DFT results

| formula | symmetry | method | n-type DOS effective mass [m_e] | 300 K effective density of conduction-band states NC [cm^-3] | E(next same-spin CB) − E(lowest CB) [eV] | valence-band hole effective mass [m_e] | density of states effective mass of holes [m_e] | 300 K effective density of valence-band states NV [cm^-3] |
|---|---|---|---|---|---|---|---|---|
| NpNaK₂Br₈ | P2/m | r²SCAN+rVV10 | 14 | 1.4e+21 | 0.61 | 19 | 12 | 1e+21 |